[r2SCAN+rVV10] Ba3Al2As4 (Pnma): atomic volume = 29.0 A^3/atom
[r2SCAN+U] Ca2WMoO6 (P21/c): effective mass of holes along c* = 2.5 m_0, effective hole mass parallel to b = 6.5 m_0, m_h* along a = 7.1 m_0